First-principles data

compound  space group  functional  ΔEf [eV/atom]
VFeGe  P-62m  PET-OMat-S (machine-learned potential)  -0.22